| Compound | Case | Theory | Remark | Result |
|---|---|---|---|---|
| Rh in place of one Ru atom 0.2 Å below the Ru/Si-terminated CsCl-type RuSi(110) surface | - | RPBE on rescaled rev-vdW-DF2 geometries | the same calculation in rev-vdW-DF2 missed its lab check on pure metals | energy to replace one ruthenium atom with rhodium using the elemental solids as reservoirs -0.48 eV; seg. energy (ref. like site at depth 4.2 Å, negative favors this site) -0.41 eV |
| single Sc-for-Si substitution in the top atomic plane of the Si/Ti-terminated C54-TiSi2(131) slab | axes a < b < c | RPBE on rescaled rev-vdW-DF2 geometries | the same calculation in rev-vdW-DF2 missed its lab check on pure metals | energy to replace one silicon atom with scandium using the elemental solids as reservoirs 0.67 eV; seg. energy (ref. like site at depth 4.6 Å, negative favors this site) -0.43 eV |
| substitutional Zr atom in the top layer of Mo(111) | - | BEEF-vdW on rescaled rev-vdW-DF2 geometries | the same calculation in rev-vdW-DF2 missed its lab check on pure metals | energy to replace one molybdenum atom with zirconium using the elemental solids as reservoirs -0.95 eV; seg. energy (ref. like site at depth 5.2 Å, negative favors this site) -1.03 eV |
| one magnesium atom replacing a host atom 4.0 Å beneath the (111) face of ferromagnetic nickel | - | RPBE on rescaled rev-vdW-DF2 geometries | the same calculation in rev-vdW-DF2 missed its lab check on pure metals | Mg-for-Ni substitutional energy E_subst (reference states: pure solid Mg, pure ferromagnetic solid Ni) -0.08 eV |